DFT (PBEsol) gives Ga5P2As2Sb in R3m a calculated band-gap energy of 0.00 eV.
revM11 gives Bi6S4Se2Te3 in Cm a calculated band-gap energy of 4.89 eV.
HSE06 hybrid DFT gives Al2Ge2O7 in P43212 a calculated band-gap energy of 5.16 eV.
HSE06 hybrid DFT gives ZnTl2CdF6 in P4/mmm (at 3 GPa) a calculated band-gap energy of 5.12 eV.
r2SCAN meta-GGA predicts that MgHg2Te3 in Cc has a calculated band-gap energy of 0.63 eV.
QSGW gives CsBe4As3 in P4/mmm a calculated band-gap energy of 1.38 eV.
r2SCAN meta-GGA gives Mg2CdGe4O7 in R3m a calculated band-gap energy of 0.00 eV.
GW (G₀W₀@HSE06) gives Mg2Be4Se3Te3 in P3m1 (in the unit cell of Cd2Be4Se3Te3) a calculated band-gap energy of 2.62 eV.
SCAN predicts that Co6PdNi in Pmm2 has a calculated band-gap energy of 0.00 eV.
HSE06 hybrid DFT gives TaSn2PtS8 in P2/m a calculated band-gap energy of 0.00 eV.
HSE06 hybrid DFT gives Sc3Ni2Cu in P-3m1 (ε_biax = -2.4% in the (0001) plane) a calculated band-gap energy of 0.00 eV.
DFT (PBEsol) predicts that Ag3BiSe4 in I-42m (-1.2% biaxial strain in the (001) plane) has a calculated band-gap energy of 0.00 eV.
BEEF-vdW gives Fe5Pt4Ni in P4/mmm (-1.5% axial strain in the [001] direction) a calculated band-gap energy of 0.00 eV.
optB86b-vdW predicts that C9H5F3MoO3 in P1 has a calculated band-gap energy of 3.02 eV.
MS1 gives AlB3As4 in R3m a calculated band-gap energy of 0.36 eV.
rev-vdW-DF2 gives beta-PbO (+2% strain along the [010] axis, no transverse cell relaxation) a calculated band-gap energy of 2.02 eV. Measurements on unstrained PbO (massicot, Pbcm) find a band gap of 2.8 eV.